Computed values

r2SCAN+rVV10 gives tetragonal Mo2B a near-Fermi-level density of states (DOS, window half-width ≈ 0.4 eV) of 0.603 states/eV per atom. r2SCAN+rVV10 gives FePtAuCu (I-4m2, no. 119) a near-Fermi-level density of states (DOS, window half-width ≈ 0.4 eV) of 0.585 states/eV per atom, a spin polarization around the Fermi energy of -62.83 % and a maximum local spin moment of 3.393 μ_B.